Crystal & Space group & Case & Method & Remark & Surface energy γ [J/m^2] \\
\hline
CaLaPTe & R3m & (11-20) surface, 15.1 Å film & DFT-PBEsol & - & 0.95 \\
HfCoGe & Pnma & (100) surface, 12.8 Å film & DFT-HSE06 & doubtful: it includes the strain energy of another functional's geometry & 2.26 \\
Pb2RuBiO6 & P21/c & (001) surface, 16.6 Å film & DFT-PBEsol & not the ground state & 0.56 \\
Mn$_{2}$MgF$_{6}$ & R$\bar{3}$ & (0001) facet, film thickness 10.1 Å & PET-OMat-S (machine-learned potential) & - & 0.16 \\
RhSr$_{2}$BaO$_{5}$ & Immm & (010) facet, film thickness 11.9 Å & DFT-r2SCAN & - & 1.42 \\
Cu4Al3 & R3m & (11-20) surface, 5.4 Å film & BLYP & doubtful: it includes the strain energy of another functional's geometry & 0.78 \\
Mg2CdZnS4 & Cm & (010) surface, 6.0 Å film & DFT (LDA) & doubtful: it includes the strain energy of another functional's geometry & 0.69 \\
FeB-type zirconium monogermanide & - & (001) facet, film thickness 8.1 Å & DFT-PBEsol & - & 1.57 \\
InAg$_{2}$Zr & Fm$\bar{3}$m & (110) facet, film thickness 9.5 Å & HISS & doubtful: it includes the strain energy of another functional's geometry & 1.31 \\
GaFe$_{8}$ & I4/mmm & (110) facet, film thickness 11.9 Å & BEEF-vdW & doubtful: it includes the strain energy of another functional's geometry & 2.57 \\
ZrNi2Sn & P63/mmc & (10-10) surface, 11.0 Å film & r2SCAN+rVV10 & doubtful: it includes the strain energy of another functional's geometry & 2.50 \\
AlRu$_{2}$Ta$_{3}$ & P4/mmm & (110) facet, film thickness 4.2 Å & DFT-HSE06 & doubtful: it includes the strain energy of another functional's geometry & 2.43 \\